First-principles data

Q: What does r²SCAN+rVV10 give for the band of the umbrella of CH3 bonded to three Mo (one mode per cell) at the reacting site after the step AlMe3 → AlMe2* + Me* on clean Mo(110) (in-plane cell area of 1.1 nm²) (remark: not checked against measurements; the product may have lower forms)?
A: The integrated IR absorption intensity per cell, polarised along the surface normal is 12 km/mol.

Q: What does rev-vdW-DF2 give for the band of the Si-O stretch of OH bonded to La and Si (one mode per cell) at the reacting site after the step La-O-H* + Hf(NMe2)4 → La-O-Hf(NMe2)3* + HNMe2 (earlier: LaCp3 binds at O-H and loses Cp as CpH, then H2O replaces the grafted group's Cp with OH, releasing CpH (twice)) on α-cristobalite SiO2(101) with a single-silanol density of 4.9 nm⁻² (in-plane cell area of 1.6 nm²) (remark: not checked against measurements; other bonds also changed, which the equation doesn't show; the product may have lower forms)?
A: The integrated IR absorption intensity per cell, polarised along the surface normal is 16 km/mol.

Task: estimate the rev-vdW-DF2 result for the band of the antisymmetric C-H stretch of CH3 bonded to Si (4 modes per cell) at the reacting site before the step O-H* + O-SiMe2(NMe2)* → (O)2SiMe2* + HNMe2 (earlier: SiMe2(NMe2)2 binds at O-H and loses NMe2 as HNMe2) on amorphous InGaZnO4 surface with 6.9 OH groups per nm² (in-plane cell area of 1.2 nm²) (remark: not checked against measurements; one small patch, and a learned potential made the glass).
Answer: integrated IR absorption intensity per cell, polarised along the surface normal 4.7 km/mol

Task: estimate the r²SCAN+rVV10 result for the band of the C-H stretch of CH bonded to two C and Ru (the lower in wavenumber of 2 such; 3 modes per cell) at the reacting site after the step Ru(chd)(CO)3 → Ru(chd)(CO)2* + CO (chd = 1,3-cyclohexadiene) on hydroxylated α-Al2O3(0001) slab bearing 15.3 bridging OH per square nanometer of surface (in-plane cell area of 1.4 nm²) (remark: not checked against measurements; the product may have lower forms).
Answer: integrated IR absorption intensity per cell, polarised along the surface normal 11 km/mol

Task: estimate the DFT (PBEsol) result for the band of the C-H stretch of CH bonded to two C and two Ru (one mode per cell) at the reacting site before the step C5H5* → C5H4* + H* (earlier: Cp is adsorbed alone) on bare Ru(0001) (1.0 nm² cell) (remark: not checked against measurements).
Answer: integrated IR absorption intensity per cell, polarised along the surface normal 0.4 km/mol

Task: estimate the r²SCAN+rVV10 result for the band of the bend of SiH bonded to B, C and two Si (the higher in wavenumber of 2 such; one mode per cell) at the reacting site after the step BH3(g) → BH2* + H* (at the two atoms of one dimer (bare Si and bare C)) on adsorbate-free Si(001)-(2x1) (in-plane cell area of 2.4 nm²) (remark: not checked against measurements; the product may have lower forms).
Answer: integrated IR absorption intensity per cell, polarised along the surface normal 0.2 km/mol

Q: What does r²SCAN+rVV10 give for the band of the Ru-C stretch of CH2 bonded to C and Ru (mixed with the skeletal bend at C bonded to O and Ru; skeletal bend at Ru bonded to three Al and six C; the higher in wavenumber of 2 such; one mode per cell) at the reacting site after the step Ru(dmbd)(CO)3 → Ru(dmbd)(CO)2* + CO* (dmbd = 2,3-dimethylbutadiene) on clean Al(111) (in-plane cell area of 1.1 nm²) (remark: not checked against measurements; the product may have lower forms)?
A: The integrated IR absorption intensity per cell, polarised along the surface normal is 1.2 km/mol.

Q: What does rev-vdW-DF2 give for the band of the C-C stretch of CH bonded to two C and Ru (the higher in wavenumber of 2 such; 2 modes per cell) at the reacting site after the step RuCp2 → Ru(C5H5)* + C5H5* on bare Cu(111) (0.9 nm² cell) (remark: not checked against measurements; the product may have lower forms)?
A: The integrated IR absorption intensity per cell, polarised along the surface normal is 0.0 km/mol.

Q: What does r²SCAN+rVV10 give for the band of the antisymmetric Mo-Cl stretch of Cl bonded to Co and Mo (one mode per cell) at the reacting site after the step MoCl5 → MoCl4* + Cl* on clean Co(0001) (in-plane cell area of 0.8 nm²) (remark: not checked against measurements; the product may have lower forms)?
A: The integrated IR absorption intensity per cell, polarised along the surface normal is 0.0 km/mol.

Task: estimate the rev-vdW-DF2 result for the band of the symmetric Hf-N stretch of N bonded to two C and Hf (mixed with the rock of CH3 bonded to N; symmetric N-C stretch of CH3 bonded to N; one mode per cell) at the reacting site after the step Ge-H* + Hf(NMe2)4 → Ge-Hf(NMe2)3* + HNMe2 on Ge(111) with each topmost Ge atom capped by a single H (in-plane cell area of 1.2 nm²) (remark: not checked against measurements; the product may have lower forms).
Answer: integrated IR absorption intensity per cell, polarised along the surface normal 1.3 km/mol

Task: estimate the DFT (PBEsol) result for the band of the skeletal bend at CH bonded to two C and Co (mixed with the bend of CH bonded to two C and Co; the higher in wavenumber of 2 such; one mode per cell) at the reacting site after the step CoCp(CO)2 → Co(C5H5)(CO)* + CO* on bare Ir(111) (1.0 nm² cell) (remark: not checked against measurements; the product may have lower forms).
Answer: integrated IR absorption intensity per cell, polarised along the surface normal 1.9 km/mol

Task: estimate the r²SCAN+rVV10 result for the band of the C-H stretch of CH3 bonded to N (one mode per cell) at the reacting site after the step O-H* + Hf(NMe2)4 → O-Hf(NMe2)3* + HNMe2 on Si0.5Ge0.5(100) surface with OH on the dimer Si and H on the dimer Ge, in a zigzag pattern along each row (in-plane cell area of 1.2 nm²) (remark: not checked against measurements; one random arrangement of the alloy; the product may have lower forms).
Answer: integrated IR absorption intensity per cell, polarised along the surface normal 0.0 km/mol

Q: What does DFT (PBEsol) give for the band of the O-H stretch of weakly hydrogen-bonded OH bonded to three La (the lower in wavenumber of 2 such; one mode per cell) at the reacting site after the step O-HfCl3* + H2O → O-HfCl2(OH)* + HCl (earlier: HfCl4 binds at O-H and loses Cl as HCl) on (0001)-oriented hexagonal La2O3 with a hydroxylated surface (OH coverage: 10.0 nm⁻²) (in-plane cell area of 1.2 nm²) (remark: not checked against measurements; one of several forms of this termination; the product may have lower forms)?
A: The integrated IR absorption intensity per cell, polarised along the surface normal is 60 km/mol.

Task: estimate the r²SCAN+rVV10 result for the band of the bend of NH bonded to two Si (mixed with the antisymmetric Si-N stretch of NH bonded to two Si; the higher in wavenumber of 2 such; 2 modes per cell) at the reacting site after the step Mo(CO)6 → Mo(CO)5* + CO on β-Si3N4(0001) with 6.0 NH2/nm² and 6.0 NH/nm² (in-plane cell area of 1.5 nm²) (remark: not checked against measurements; the product may have lower forms).
Answer: integrated IR absorption intensity per cell, polarised along the surface normal 28 km/mol

Q: What does DFT (PBEsol) give for the band of the bend of OH bonded to Hf (mixed with the Hf-O stretch of OH bonded to Hf; bend of OH bonded to two Hf; one mode per cell) at the reacting site before the step O-H* + SiMe3(NMe2) → O-SiMe3* + HNMe2 on amorphous HfO2 surface with 6.7 OH groups per nm² (in-plane cell area of 1.2 nm²) (remark: not checked against measurements; one small patch, and a learned potential made the glass; less sure, as it couples to atoms that were held)?
A: The integrated IR absorption intensity per cell, polarised along the surface normal is 13 km/mol.

Task: estimate the rev-vdW-DF2 result for the band of the symmetric C-H stretch of CH3 bonded to Si (one mode per cell) at the reacting site after the step SiH3CH3(g) → SiH2CH3* + H* (at the two atoms of one dimer (bare Si and bare Si)) on clean (001) surface of Si0.25Ge0.75, 2×1-reconstructed (in-plane cell area of 2.5 nm²) (remark: not checked against measurements; the product may have lower forms).
Answer: integrated IR absorption intensity per cell, polarised along the surface normal 0.0 km/mol

Q: What does r²SCAN+rVV10 give for the band of the antisymmetric Mo-F stretch of F bonded to Mo and Rh (the higher in wavenumber of 2 such; one mode per cell) at the reacting site after the step MoF6 → MoF5* + F* on clean Rh(111) (in-plane cell area of 1.0 nm²) (remark: not checked against measurements; the product may have lower forms)?
A: The integrated IR absorption intensity per cell, polarised along the surface normal is 0.0 km/mol.

Task: estimate the rev-vdW-DF2 result for the band of the symmetric Mo-O stretch of O bonded to Mo (one mode per cell) at the reacting site after the step N-H* + MoO2Cl2 → N-MoO2Cl* + HCl on TiN(111), with a full layer of NH in the places of the next N (0.9 nm² cell) (remark: not checked against measurements; an idealized termination; the product may have lower forms).
Answer: integrated IR absorption intensity per cell, polarised along the surface normal 18 km/mol